Simulation summary

r2SCAN+rVV10 predicts that rhombohedral InYSe$_{3}$ (R3m) (temp. 600 K) has a lattice thermal conductivity along the a axis within a single 100 nm grain of 3.0 W m-1 K-1, a phonon thermal conductivity in the b direction inside one 100 nm grain of 3.0 W m-1 K-1 and a κ$_{L}$ along c in a single 100 nm grain of 0.56 W m-1 K-1.
PBEsol+U gives Magnéli phase tetravanadium heptoxide an ε$_{s}$ of 29.